{"compound": "ScHf5", "space_group": "P-62m, no. 189", "system": "Ta on the Sc site, sublattice concentration 1/6", "method": "LDA", "density of states within about 0.4 eV of the Fermi level [states/eV per atom]": 0.867}